Task: estimate the r²SCAN result for TbRu2Si2 [I4/mmm].
Answer: critical temperature Tc (Coulomb pseudopotential μ* = 0.10, 4f moments excluded) 0.00 K and critical temperature Tc (Coulomb pseudopotential μ* = 0.16, 4f moments excluded) 0.00 K

Q: What does r²SCAN give for ErZn2 [#74]?
A: The critical temperature Tc (Coulomb pseudopotential μ* = 0.10, 4f moments excluded) is 0.72 K and the critical temperature Tc (Coulomb pseudopotential μ* = 0.16, 4f moments excluded) is 0.13 K.

Q: What does r²SCAN give for SmCoC2 [#38]?
A: The critical temperature Tc (Coulomb pseudopotential μ* = 0.10, 4f moments excluded) is 0.00 K and the critical temperature Tc (Coulomb pseudopotential μ* = 0.16, 4f moments excluded) is 0.00 K.

Q: What does r²SCAN give for Ho3Pd4Ge4 [Immm]?
A: The critical temperature Tc (Coulomb pseudopotential μ* = 0.10, 4f moments excluded) is 3.2 K and the critical temperature Tc (Coulomb pseudopotential μ* = 0.16, 4f moments excluded) is 1.4 K.

Task: estimate the r²SCAN result for NdPd2Si [#62].
Answer: critical temperature Tc (Coulomb pseudopotential μ* = 0.10, 4f moments excluded) 1.1 K and critical temperature Tc (Coulomb pseudopotential μ* = 0.16, 4f moments excluded) 0.29 K

Q: What does r²SCAN give for SmZn2 [Imma]?
A: The critical temperature Tc (Coulomb pseudopotential μ* = 0.10, 4f moments excluded) is 4.0 K and the critical temperature Tc (Coulomb pseudopotential μ* = 0.16, 4f moments excluded) is 2.1 K.

Task: estimate the r²SCAN result for ErPdAl [#189].
Answer: critical temperature Tc (Coulomb pseudopotential μ* = 0.10, 4f moments excluded) 1.2 K and critical temperature Tc (Coulomb pseudopotential μ* = 0.16, 4f moments excluded) 0.33 K

Q: What does r²SCAN give for Ho2RhSi3 [#194]?
A: The critical temperature Tc (Coulomb pseudopotential μ* = 0.10, 4f moments excluded) is 0.00 K and the critical temperature Tc (Coulomb pseudopotential μ* = 0.16, 4f moments excluded) is 0.00 K.

Task: estimate the r²SCAN result for Heusler NdAu2In.
Answer: critical temperature Tc (Coulomb pseudopotential μ* = 0.10, 4f moments excluded) 2.9 K and critical temperature Tc (Coulomb pseudopotential μ* = 0.16, 4f moments excluded) 2.0 K

Q: What does r²SCAN give for Li2Sm2Ge3 [Cmcm]?
A: The critical temperature Tc (Coulomb pseudopotential μ* = 0.10, 4f moments excluded) is 0.00 K and the critical temperature Tc (Coulomb pseudopotential μ* = 0.16, 4f moments excluded) is 0.00 K.

Task: estimate the r²SCAN result for ErNi4Cd [#216].
Answer: critical temperature Tc (Coulomb pseudopotential μ* = 0.10, 4f moments excluded) 0.00 K and critical temperature Tc (Coulomb pseudopotential μ* = 0.16, 4f moments excluded) 0.00 K

Task: estimate the r²SCAN result for PrPtSb [#186].
Answer: critical temperature Tc (Coulomb pseudopotential μ* = 0.10, 4f moments excluded) 0.00 K and critical temperature Tc (Coulomb pseudopotential μ* = 0.16, 4f moments excluded) 0.00 K

Q: What does r²SCAN give for CaBe2Ge2-type NdNi2As2?
A: The critical temperature Tc (Coulomb pseudopotential μ* = 0.10, 4f moments excluded) is 1.4 K and the critical temperature Tc (Coulomb pseudopotential μ* = 0.16, 4f moments excluded) is 0.41 K.

Q: What does r²SCAN give for SmCuSn [#186]?
A: The critical temperature Tc (Coulomb pseudopotential μ* = 0.10, 4f moments excluded) is 0.00 K and the critical temperature Tc (Coulomb pseudopotential μ* = 0.16, 4f moments excluded) is 0.00 K.

Q: What does r²SCAN give for Heusler DyAg2In?
A: The critical temperature Tc (Coulomb pseudopotential μ* = 0.10, 4f moments excluded) is 0.29 K and the critical temperature Tc (Coulomb pseudopotential μ* = 0.16, 4f moments excluded) is 0.00 K.

Q: What does r²SCAN give for SmPd2Ge2 [#139]?
A: The critical temperature Tc (Coulomb pseudopotential μ* = 0.10, 4f moments excluded) is 1.5 K and the critical temperature Tc (Coulomb pseudopotential μ* = 0.16, 4f moments excluded) is 0.46 K.

Task: estimate the r²SCAN result for TbIr3B2 [#191].
Answer: critical temperature Tc (Coulomb pseudopotential μ* = 0.10, 4f moments excluded) 6.8 K and critical temperature Tc (Coulomb pseudopotential μ* = 0.16, 4f moments excluded) 4.5 K

Q: What does r²SCAN give for SmNi4Si [#65]?
A: The critical temperature Tc (Coulomb pseudopotential μ* = 0.10, 4f moments excluded) is 0.00 K and the critical temperature Tc (Coulomb pseudopotential μ* = 0.16, 4f moments excluded) is 0.00 K.

Q: What does r²SCAN give for Pr3Zn11 [#71]?
A: The critical temperature Tc (Coulomb pseudopotential μ* = 0.10, 4f moments excluded) is 2.0 K and the critical temperature Tc (Coulomb pseudopotential μ* = 0.16, 4f moments excluded) is 0.81 K.

Q: What does r²SCAN give for Ho2NiSn6 [#65]?
A: The critical temperature Tc (Coulomb pseudopotential μ* = 0.10, 4f moments excluded) is 0.00 K and the critical temperature Tc (Coulomb pseudopotential μ* = 0.16, 4f moments excluded) is 0.00 K.

Task: estimate the r²SCAN result for SmGaSb2 [#20].
Answer: critical temperature Tc (Coulomb pseudopotential μ* = 0.10, 4f moments excluded) 0.00 K and critical temperature Tc (Coulomb pseudopotential μ* = 0.16, 4f moments excluded) 0.00 K

Task: estimate the r²SCAN result for NdNiP [#194].
Answer: critical temperature Tc (Coulomb pseudopotential μ* = 0.10, 4f moments excluded) 0.89 K and critical temperature Tc (Coulomb pseudopotential μ* = 0.16, 4f moments excluded) 0.14 K

Task: estimate the r²SCAN result for DyZn2 [#74].
Answer: critical temperature Tc (Coulomb pseudopotential μ* = 0.10, 4f moments excluded) 1.3 K and critical temperature Tc (Coulomb pseudopotential μ* = 0.16, 4f moments excluded) 0.37 K

Task: estimate the r²SCAN result for Ho2CdGe2 [P4/mbm].
Answer: critical temperature Tc (Coulomb pseudopotential μ* = 0.10, 4f moments excluded) 0.00 K and critical temperature Tc (Coulomb pseudopotential μ* = 0.16, 4f moments excluded) 0.00 K